First-principles data

Q: What does DFT-r2SCAN give for Pd at the Zr position in zircon (ZrSiO4) (remark: the spin is unsure)?
A: The Pd site-projected magnetic moment inside the PAW augmentation sphere, defect charge -3 is 0.88 μ_B.

Q: What does r2SCAN+rVV10 give for the band of the torsion of OH bonded to Si (one mode per cell) at the reacting site after the step O-H* + SiMe3(OEt) → O-SiMe2(OEt)* + CH4 on Q³ α-cristobalite SiO2(101) surface (4.9 SiOH nm⁻²) (cell area 1.6 nm²) (remark: such values missed their lab check in r2SCAN+rVV10; the product may have lower forms; less sure, as it couples to atoms that were held)?
A: The harmonic vibrational wavenumber ν̃ is 624 cm⁻¹ and the harmonic frequency with H replaced by D is 450 cm⁻¹.

Q: What does r2SCAN+rVV10 give for a single Re atom on free-standing graphene with a divacancy, 4 rim atoms replaced by N and O in turn (remark: this method missed its lab check; a lower state that displaces an atom of the sheet isn't counted)?
A: The E_ads at the most favorable site, referenced to the isolated atom, positive for binding is 4.35 eV, the energy at the most stable site relative to bulk Re is 3.61 eV and the energy at the most stable site relative to an adatom on the pristine sheet is -4.19 eV.

Q: What does r2SCAN on r2SCAN+rVV10 geometries give for a surface N atom (bonded to 3 Al, and to C of the adsorbate; 0.1 Å above the adsorbate-free surface's top heavy atom) beside intact adsorbed Mo(CO)6 on clean (10-10) surface of AlN (θ = 1.08 nm⁻²) (remark: a bond of the surface opens)?
A: The initial-state Bader charge of N (no core hole) is -1.95 e and the Bader charge on N in the core-hole state, including the charge of the hole is -1.56 e.

Task: estimate the DFT-HSE06 result for La-doped m-HfO2 (P21/c, 6.25% cation substitution, charge-compensating vacancies at 1.56% of O sites, dopants sequentially filling neighboring cation planes normal to the polar-phase b axis) (Hf30La2O63 supercell, cell shape and volume relaxed to zero stress) (remark: not checked against measurements).
Answer: calculated E_g (counting any defect levels) 5.27 eV

Task: estimate the r2SCAN+rVV10 result for one H2O molecule in amorphous phase of GeSe (at one cell's bottleneck, in a ring of 8 Ge and 6 Se atoms, centred 2.29 Å from the nearest atom of the undisturbed glass, closest contact O to Ge 2.09 Å) (remark: a learned potential made the glass; a lower path may be missing).
Answer: distance covered in the barrier-crossing hop 1.2 Å, largest shift in position of a glass atom from before to after the hop 2.4 Å, diffusion barrier of that individual hop from its less stable site, with coarser settings 0.33 eV and E_TS − E(deeper site) for that single hop at coarser settings 0.33 eV

Q: What does r2SCAN+rVV10 with HSE06 band edges give for a H interstitial defect in Bi1 Sb1 Te3 [P2/m] (ordered alloy, under the most favorable growth conditions for the defect, Δμ_H = -0.71 eV relative to the elemental phase) (remark: an unsure finite-size correction; a lower state may be missing; not checked against measurements)?
A: The defect formation energy ΔH_D,q (q = +1, E_F = E_V) is 1.29 eV, the defect formation energy ΔH_D,q (q = -1, E_F = E_V) is 2.33 eV and the formation energy for E_F in the middle of the band gap is 1.59 eV.

Task: estimate the DFT-PBEsol result for diffusion of the O vacancy along the Σ5 (310)[001] symmetric tilt grain boundary in rock-salt MgO (charge 0) (remark: the same calculation in r2SCAN missed its lab check; not relaxed in its magnetic state).
Answer: point-defect segregation energy from bulk MgO (negative if exothermic) -0.61 eV